Crystal; Case; Theory; Remark; ΔBE_i(N 1s) vs. gas-phase Co(CO)3(NO), N bonded to O and Co [eV]
hydroxylated monoclinic HfO2(-111), with 2.3 terminal OH and 2.3 bridging OH per nm²; "N atom (in C2CoNO3; bonded to O and Co) of the adsorbed product of the step Co(CO)3(NO) → Co(CO)2(NO)* + CO, coverage 0.76 per nm²"; r2SCAN ΔSCF on r2SCAN+rVV10 geometries; "not checked against measurements; the product may have lower forms"; -0.55